Computed values

An In atom (neighbours O at 2.09, 2.14, 2.18, 2.19, 2.28 and 2.35 Å; nearest metal Ga at 3.02 Å; 5.27 Å from the defect) at an O vacancy (charge +1; the missing O was bonded to 3 In; nearest metals In at 2.0 Å, In at 2.1 Å, In at 2.5 Å, Ga at 3.4 Å and In at 3.4 Å) in amorphous ternary oxide containing indium and gallium in a mole ratio of 1 to 1 was studied in r2SCAN meta-GGA (remark: a learned potential made the glass; this form is never the stable one in HSE06), where its l = 0 component of the spin population in the atom's PAW augmentation sphere equals 0.001 electrons, its on-site p spin magnetisation within the PAW radius equals 0.000 electrons and its nd↑ − nd↓ in the atom's PAW sphere equals 0.000 electrons.
The reaction HfCp(NMe2)3 → C11H22HfN3* + H* (by C-H scission; HfCp(NMe2)3 = (cyclopentadienyl)tris(dimethylamido)hafnium) at a full inhibitor layer of benzenethiol (bound by PhSH → C6H5* + S* + ½ H2; 1.9 per nm²), less one molecule per cell, on bare Ru(0001) (1.57 nm² cell, gas at 10 Pa) was studied in transition-state theory on r2SCAN+rVV10 (remark: not checked against measurements; with estimated vibrations), where its Arrhenius activation energy referenced to the adsorbed state at 250 °C equals 0.69 eV, its log10 of the forward prefactor in s⁻¹ at 250 °C, with the adsorbed state as the initial state equals 13.1, its log10 k_fwd (k_fwd in s⁻¹, adsorbed reactant) at 250 °C equals 6.5, its log10 of the back-reaction rate constant in s⁻¹ at 250 °C equals 5.5 and its base-10 logarithm of the reactive sticking coefficient, 250 °C equals 0.0.
A Si atom (in BrSi; bonded to Br, and to 2 Ru of the surface) of reacted SiBr4 (split into BrSi (on Ru), 2 × Br (on Al and Ru) and Br (on Ru)) on clean (110) surface of RuAl (adsorption density 1.00 nm⁻²) was studied in RPBE ΔSCF on r2SCAN+rVV10 geometries (remark: its lab check passed, but had no case like this; other products may be lower), where its BE(Si 2p3/2) relative to the Fermi edge with single-line experimental calibration equals 99.70 eV.
The reaction O-H* + MoOCl4 → O-MoOCl3* + HCl at a full inhibitor layer of acetic acid (bound by AcOH + OH* → C2H3O2* + H2O; 3.4 per nm²), less one molecule per cell, on a-SiO₂ slab with 4.1 surface OH per nm² (10 Pa gas pressure, 1.45 nm² cell) was studied in transition-state theory on optB88-vdW//r2SCAN+rVV10 (remark: not checked against measurements; one patch of a glass that a learned potential made; the slab has a lower form; with estimated vibrations), where its Arrhenius activation energy referenced to the adsorbed state at 400 °C equals 1.07 eV, its log10 k_fwd (k_fwd in s⁻¹, adsorbed reactant) at 400 °C equals 5.2, its log10 of the back-reaction rate constant in s⁻¹ at 400 °C equals 6.9 and its base-10 logarithm of the reactive sticking coefficient, 400 °C equals -4.8.
Within r2SCAN meta-GGA, an In atom (bonded to 6 O; 2.73 Å from the defect) at interstitial H (charge -1; as H on metal; nearest metals Ga at 1.7 Å, In at 2.0 Å, In at 2.7 Å, Ga at 3.1 Å and Ga at 3.1 Å) in amorphous InGaZnO4 (cooled at 270 K/ps) (remark: not checked against measurements; a learned potential made the glass; usually not the lowest form at this charge; without the cell's charged background, about 0.2 eV higher per unit of positive charge; with the core hole its sign may differ) is found to have an initial-state ΔBE(In 1s) vs. the In mean in the defect-free film of -0.40 eV and an initial-state In 1s core-level shift (CLS) from the same atom's binding energy in the pristine structure of 0.06 eV.
the P42/mnm phase of SnO₂ in which bismuth substitutes for 2.08% of the tin atoms (5.7×10²⁰ dopants per cm³) (periodic dopants in the neutral charge state, lattice vectors of the r2SCAN-relaxed undoped host, spin-orbit effects omitted) was studied in LAK on r2SCAN geometries (remark: not checked against measurements), where its computed mean height above the valence band edge of the majority-spin impurity band in the forbidden gap equals 1.41 eV, its computed offset from the valence band maximum to the bottom of the majority-spin in-gap dopant band equals 1.26 eV, its computed upper limit of the majority-spin band of impurity gap states above the valence-band maximum (VBM) equals 1.44 eV, its fractional occupancy f of the majority-spin impurity band within the gap equals 100 %, its Bi contribution to the majority-spin impurity band in the band gap equals 31 % and its degree of localisation of the majority-spin in-gap impurity band on the atoms neighbouring Bi equals 48 %.
Within LAK, BiPd₂O₄ [#2] (relaxed using the r2SCAN functional, a the shortest axis and c the longest) (remark: it has a gap, or nearly one, in some functional, so may be no metal) is found to have a resistivity × mean free path (constant MFP, based on direction-averaged conductivity) of 92.7 ×10⁻¹⁶ Ω m².
Within CCSD(T)//PBE0-D3(BJ), the gas-phase reaction Li(iPr-amd) + H2O → Li(OH) + HiPr-amd (iPr-amd: N,N'-diisopropylacetamidinato) (remark: not checked against measurements) is found to have a reaction enthalpy at 298 K of 39.6 kJ mol⁻¹.